[r2SCAN+rVV10] rhombohedral ZnPtF6(01-12) covered by tetragonal TiSb2(112): shortest distance across the interface = 1.89 Å, interface dipole = -2.23 eV
[r2SCAN+rVV10] cubic Bi4Si3O12(100) covered by β-Ta2N(10-10): shortest distance across the interface = 1.91 Å, interface dipole = -0.600 eV
[r2SCAN+rVV10] α-Ge3N4(10-10) covered by cubic VN(100): shortest distance across the interface = 1.88 Å, interface dipole = -0.578 eV
[r2SCAN+rVV10] P6/mmm ThNi2(10-11) on F-43m SiC(110): shortest distance across the interface = 2.03 Å, interface dipole = -1.87 eV
[r2SCAN+rVV10] R-3m Ti5Al2C3(0001) on Pnna GeAsSe(001): shortest distance across the interface = 2.45 Å, interface dipole = -0.109 eV
[r2SCAN+rVV10] Fm-3m Cu(111) on P42/mnm MgF2(110): shortest distance across the interface = 2.11 Å, interface dipole = 0.250 eV
[r2SCAN+rVV10] t-HfO2(101) covered by full-Heusler Co2FeAl(111): shortest distance across the interface = 1.78 Å, interface dipole = 0.101 eV
[r2SCAN+rVV10] α-BaCu2Se2(100) covered by tetragonal Sr2Nb5O9(001): shortest distance across the interface = 1.85 Å, interface dipole = -2.72 eV
[r2SCAN+rVV10] Pm-3m LaZn(110) on P-4m2 InGaSb2(100) [zincblende (110)]: shortest distance across the interface = 2.64 Å, interface dipole = -1.24 eV
[r2SCAN+rVV10] InSe(0001) [P-6m2] covered by hexagonal Re(0001): shortest distance across the interface = 2.59 Å, interface dipole = 0.734 eV
[r2SCAN+rVV10] orthorhombic perovskite GdGaO3(100) covered by tetragonal CoPt(100): shortest distance across the interface = 1.92 Å, interface dipole = 0.152 eV
[r2SCAN+rVV10] tetragonal Cu2ZnSnSe4(001) covered by hexagonal NbN(10-12), coincidence cell 4: shortest distance across the interface = 2.53 Å, interface dipole = -1.21 eV
[r2SCAN+rVV10] Fm-3m CoSi2(110) on P63/m Nb3Te4(10-10): shortest distance across the interface = 2.50 Å
[r2SCAN+rVV10] rhombohedral LiRhO2(10-14) covered by cubic TiN(100): shortest distance across the interface = 2.08 Å, interface dipole = 0.206 eV
[r2SCAN+rVV10] P63/mmc Zn(0001) on P-3m1 BaMg2As2(0001): shortest distance across the interface = 2.63 Å, interface dipole = 0.913 eV
[r2SCAN+rVV10] rhombohedral CdCN2(01-12) covered by tetragonal VNi3(001): shortest distance across the interface = 1.93 Å, interface dipole = 1.47 eV